crystal	system	method	remark	mean length of the stretching bonds [Å]	Cartesian force constant between the bond's two atoms (along the bond) [eV/Å²]	hydrogen-bond length from H to O [Å]
hydroxylated α-cristobalite SiO₂(101) (single silanols, 4.9 OH/nm²)	band of the O-H stretch of hydrogen-bonded OH bonded to Ru and Si (one mode per cell) at the reacting site after the step O-Ru(C5H5)(CO)2* + H2O → O-Ru(OH)(CO)2* + CpH (earlier: RuCpEt(CO)2 binds at O-H and loses Et as C2H6), cell covering 1.6 square nanometres	r2SCAN+rVV10	the product may have lower forms	0.974	43.9	2.04